Simulation summary

crystal, space group, case, theory, remark, result
Pd2AuZn3, P4/mmm, -, r2SCAN, -, Au-site V_zz 7.76 ×10²¹ V/m²; asymmetry parameter of the electric field gradient at Au 0.00
Ni₃Mn₃S₈, "R-3m, no. 166", -, r2SCAN + spin-orbit coupling, -, magneto-crystalline anisotropy energy density K_MCA 0.079 MJ/m³; MAE 0.018 meV per magnetic atom; anisotropy field 0.54 T; magnetic hardness parameter κ 0.86; theoretical maximum energy product 27 kJ/m³
Hf₃NiIr₂Zn₂Al, "Amm2, no. 38", -, r2SCAN, -, Ir-site V_zz 31.6 ×10²¹ V/m²; asymmetry parameter of the electric field gradient at Ir 0.10
R3m GeTe(11-20) on P-3m1 ZrSe2(0001), -, -, r2SCAN+rVV10 with HSE06 band edges, this method missed its lab check, E_v(GeTe) - E_v(ZrSe₂) 0.67 eV
film of BaAu₂O₄(100) on cubic HfO₂(111), -, -, r2SCAN+rVV10, -, separation work 1.96 J/m^2; smallest cross-interface atomic separation 1.96 Å
MnIr₂Ga₄, "R-3m, no. 166", -, r2SCAN, -, Ir-site V_zz 3.54 ×10²¹ V/m²; asymmetry parameter of the electric field gradient at Ir 0.00
AuSb2As, Pmm2, -, r2SCAN, -, Au-site V_zz 6.65 ×10²¹ V/m²; asymmetry parameter of the electric field gradient at Au 0.07; magnitude of e²qQ/h at the Au site 87.9 MHz; highest NQR transition frequency for Au 44.0 MHz
film of Rh(111) on B₄C(010), -, -, r2SCAN+rVV10, -, interface dipole potential step ΔV 0.40 eV
BaY₆Si₃B₆O₂₄F₂, "P3m1, no. 156", p-type conduction, HSE06 + spin-orbit coupling, "The holes are so heavy that they may hop rather than move in bands, which the calculation assumes", peak relaxation-time-normalized power factor at 600 K 10 ×10¹⁰ W/(m K² s); peak relaxation-time-normalized power factor at 900 K 10 ×10¹⁰ W/(m K² s)
Ca₂AuGe₂, "C2/m, no. 12", Mössbauer hyperfine parameters of 197Au, r2SCAN, -, gold quadrupole splitting Δ 3.16 mm/s; Au-site V_zz 29.7 ×10²¹ V/m²; asymmetry parameter of the electric field gradient at Au 0.15
Fe₂Ru₂Ir₅, "C2/m, no. 12", -, r2SCAN + spin-orbit coupling, -, magneto-crystalline anisotropy energy density K_MCA 1.65 MJ/m³; MAE 0.63 meV per magnetic atom
Rb₂Li₁₄Pb₃O₁₄, "Immm, no. 71", "point defect Cr_Li, crystallographic site 8l, atomic coordinates 0, 0.35, 0.27", r2SCAN with HSE06 band edges, further charges may be stable, (4+/3+) charge transition level above the VBM 0.43 eV
NaAuS₂, "P2₁/c, no. 14", -, r2SCAN, -, Au-site V_zz 21.9 ×10²¹ V/m²; asymmetry parameter of the electric field gradient at Au 0.22
monoclinic Bi₄Ti₃O₁₂, -, "point defect Sn_Bi, Wyckoff site 2a, (x, y, z) = (0.45, 0.25, 0.74), atomic chemical potentials minimizing the defect formation energy", r2SCAN with HSE06 band edges, -, energy of formation for net charge +1 with the electron chemical potential at the VBM -1.25 eV
Y₂Ga, "Pnma, no. 62", -, r2SCAN, -, quadratic spin-wave dispersion coefficient 1010 meV Å²; exchange stiffness 5.2 pJ/m
Mg₂Ir₅ZnB₂, "P4/mbm, no. 127", -, r2SCAN, -, asymmetry parameter of the electric field gradient at Mg 0.16
ZrCrP, "P4/nmm, no. 129", -, r2SCAN + spin-orbit coupling, -, chromium orbital moment m_orb for S ∥ c -0.006 μB; orbital magnetic moment of chromium with spins along the a axis -0.005 μB
Pt₄AgAu₄, "I4/mmm, no. 139", Mössbauer hyperfine parameters of 197Au, r2SCAN, -, gold quadrupole splitting Δ -0.48 mm/s; Au-site V_zz -4.42 ×10²¹ V/m²; asymmetry parameter of the electric field gradient at Au 0.34
MgPd₃Au, "C2/c, no. 15", -, r2SCAN, -, Au-site V_zz -8.99 ×10²¹ V/m²; asymmetry parameter of the electric field gradient at Au 0.56
YSb3S6, P21/m, holes, r2SCAN + spin-orbit coupling, "The undoped crystal's own electrons and holes change the coefficient by 10 μV/K or more up to 10¹⁸ per cm³ at 900 K, and the second set's often at heavier doping and lower temperature too. Those values hang on the gap, and on giving electrons and holes the same relaxation time. r2SCAN usually makes a gap too narrow. HSE06 gives these bands a gap of 1.49 eV", thermopower S with 1e+21 carriers/cm³ at 300 K 8 μV K⁻¹
MnCo₄Ga₃, "Pmmm, no. 47", -, r2SCAN + spin-orbit coupling, -, orbital magnetic moment of manganese with spins along the a axis 0.018 μB; m_orb(Mn) for M ∥ b 0.016 μB
V3Mn2, P4/mmm, -, r2SCAN + spin-orbit coupling, -, magneto-crystalline anisotropy energy density K_MCA -0.094 MJ/m³; MAE -0.0084 meV per magnetic atom
InₓAl₁₋ₓP (x = 0.4375)/AlAs interface grown on In₀.₄₃₇₅Al₀.₅₆₂₅P(001), -, -, HSE06 + spin-orbit coupling, -, E_c(AlAs) - E_c(In₀.₄₃₇₅Al₀.₅₆₂₅P) -0.030 eV; calculated bandgap of In₀.₄₃₇₅Al₀.₅₆₂₅P 2.239 eV
NaHgCl3, Pnma, -, r2SCAN+rVV10, -, Hg-site V_zz -41.5 ×10²¹ V/m²; asymmetry parameter of the electric field gradient at Hg 0.08